Computed values

[r²SCAN with a full core hole] a-InGaZnO4 (cooling rate 270 K/ps), O atom (neighbours Ga at 1.91 Å (which has 4 O), Zn at 1.97 Å (4 O), Zn at 2.05 Å (5 O), In at 2.63 Å (6 O); 1.75 Å from the defect) at an O vacancy (charge +2; the missing O was bonded to 1 In, 1 Ga and 1 Zn; nearest metals Ga at 1.7 Å, Zn at 2.4 Å, In at 2.9 Å, Zn at 3.1 Å and In at 3.6 Å), spectrum broadened by 1 eV, photon energies calibrated using the experimental ZnO peak (remark: not checked against measurements; a learned potential made the glass; the structure isn't a minimum in HSE06): cross section at the 1st of 3 maxima in the O K-edge NEXAFS spectrum = 0.96 Mb, O K-edge XAS peak cross-section (peak 2 of 3) = 0.97 Mb, O K-edge NEXAFS cross section at the 3rd of 3 maxima = 0.51 Mb